First-principles data

| crystal | symmetry | case | method | remark | result |
|---|---|---|---|---|---|
| amorphous InGaZnO_x (In/Ga/Zn molar ratio 3/1/2) | - | O atom (neighbours Ga at 1.87 Å (which has 4 O), Zn at 2.19 Å (4 O), In at 2.31 Å (5 O), In at 2.35 Å (5 O); 2.79 Å from the defect) at an O vacancy (charge +2; the missing O was bonded to 3 In and 1 Zn; nearest metals In at 2.4 Å, In at 2.4 Å, In at 2.4 Å, Zn at 2.9 Å and In at 3.2 Å) | HSE06 ΔSCF on r²SCAN geometries | not checked against measurements; a learned potential made the glass; without the cell's charged background, about 0.2 eV higher per unit of positive charge | O 1s XPS binding energy shift vs. the mean over O atoms in the defect-free film 0.30 eV |
| amorphous InGaZnO_x (In/Ga/Zn molar ratio 5/1/6) | - | O atom (neighbours In at 2.02 Å (which has 5 O), In at 2.19 Å (6 O), In at 2.20 Å (7 O); 2.93 Å from the defect) at an O vacancy (charge +2; the missing O was bonded to 1 In and 3 Zn; nearest metals Zn at 1.8 Å, Zn at 2.4 Å, Zn at 2.5 Å, Zn at 2.9 Å and In at 3.2 Å) | r²SCAN ΔSCF | not checked against measurements; a learned potential made the glass; without the cell's charged background, about 0.2 eV higher per unit of positive charge | O 1s XPS binding energy shift vs. the mean over O atoms in the defect-free film -0.91 eV |
| dehydrated amorphous SiO2 with strained, exposed Si sites and 1.4 free OH/nm² | - | O atom (in C5HF6O2; bonded to C) of reacted hexafluoroacetylacetone (enol) (split into C5HF6O2 (on Si) and H (on O)), areal coverage of 0.69 per square nanometer | HSE06 ΔSCF on r²SCAN+rVV10 geometries | not checked against measurements; one small patch, and a learned potential made the glass; the surface is metastable, as it has a lower form; other products may be lower | core-level O 1s binding-energy shift (relative to O bonded to C in gaseous Hhfac) -0.99 eV |
| TiN(001)/a-HfO2/TiN(001) MIM structure | - | O atom (bonded to 1 Al at 1.84 Å and 2 Hf at 2.01 to 2.15 Å; bonded to the added Al; 4.4 Å into the amorphous HfO2 from the electrode's outer plane) at Al on N's site (2.6 Å into the amorphous HfO2 from the electrode's outer plane) in a stack | LAK ΔSCF on r²SCAN geometries | atoms' shifts narrowly missed their lab check; one small model of the interface; the stack has a lower, rebuilt form; includes a wider rearrangement of the stack; atoms move off their sites; the shift's zero is unsure by a few tenths of an eV | O 1s core-level shift (CLS) referenced to the average binding energy 3 to 5.5 Å from the metal in amorphous HfO2 with the defect absent 0.59 eV |
| ordered Hf0.5Zr0.5O2 | Pc, no. 7 | complex of a W dopant on a Hf site and a Zr-site vacancy (W_{Hf}–V_{Zr}), polar orthorhombic phase, Hf and Zr in alternate (001) planes, charge -2, atom: O with 1 W at 1.83 Å, 1 Hf at 2.34 Å and 1 Zr at 2.39 Å, 1.8 Å from the defect | HSE06 ΔSCF on r²SCAN geometries | such values missed their lab check | oxygen 1s core-electron binding energy minus its value at the same site in the defect-free lattice 0.82 eV; O 1s core-level binding energy shift relative to the average over O sites in the perfect crystal 0.58 eV |
| amorphous InGaZnO4 generated with a cooling rate of 3 K/ps | - | O atom (of a hydroxyl; neighbours Zn at 2.13 Å (which has 5 O), In at 2.21 Å (5 O), In at 2.49 Å (6 O); H at 0.970 Å; 0.97 Å from the defect) at interstitial H (charge +1; as a hydroxyl; nearest metals Zn at 2.4 Å, Zn at 2.5 Å, In at 2.6 Å, In at 2.8 Å and Ga at 3.3 Å) | HSE06 ΔSCF on r²SCAN geometries | a learned potential made the glass; without the cell's charged background, about 0.2 eV higher per unit of positive charge | O 1s XPS binding energy shift vs. the mean over O atoms in the defect-free film 1.58 eV |
| amorphous InGaZnO_x (In/Ga/Zn molar ratio 1/3/2) | - | O atom (neighbours Ga at 1.86 Å (which has 5 O), Zn at 2.00 Å (5 O), In at 2.20 Å (6 O), Zn at 2.40 Å (4 O); 2.91 Å from the defect) at interstitial H (charge -1; as H on metal; nearest metals Zn at 1.6 Å, Ga at 2.2 Å, Zn at 2.7 Å, Ga at 2.9 Å and In at 3.0 Å) | HSE06 ΔSCF on r²SCAN geometries | not checked against measurements; a learned potential made the glass; usually not the lowest form at this charge; without the cell's charged background, about 0.2 eV higher per unit of positive charge | O 1s XPS binding energy shift vs. the mean over O atoms in the defect-free film -0.11 eV |
| non-crystalline Al2O3 carrying 7.2 OH per nm² of surface | - | O atom (bonded to C) of intact adsorbed CoCp(CO)2, areal coverage of 0.90 per square nanometer | HSE06 ΔSCF on r²SCAN+rVV10 geometries | not checked against measurements; one small patch, and a learned potential made the glass; the surface is metastable, as it has a lower form | core-level O 1s binding-energy shift (relative to O bonded to C in gaseous CoCp(CO)2) 0.11 eV |